formula	space group	case	method	strain energy per atom [meV atom⁻¹]	uniaxial stress (tension positive) [GPa]
FePd2Pt	Pmmm	+1.6% uniaxial strain along [010]	SevenNet-l3i5 (machine-learned potential)	1.935	2.669